Compound & Case & Theory & Remark & Energy of the heaped or upright form less the flat-lying form [eV] \\
\hline
supported Sn_5 cluster on bare GaAs(110) & unreacted with the surface & r²SCAN+rVV10 & this method missed its lab check; the flat form isn't level & 0.24 \\